Calculated properties

crystal	space group	method	result
MoCrC2	P-3m1	DFT-PBEsol	N(E) within ~0.2 eV of E_F 0.449 states/eV per atom; mean Fermi speed 3.030 10⁵ m/s; directionally averaged bare plasma frequency 4.198 eV; ab-plane unscreened plasma frequency 4.164 eV; Drude ħω_p (c-axis component) 4.264 eV; mean ρ_0 × λ over crystal directions 10.58 10⁻¹⁶ Ω m²
AlCu2Ru	No. 216	DFT-PBEsol	N(E) within ~0.2 eV of E_F 0.397 states/eV per atom; mean Fermi speed 4.833 10⁵ m/s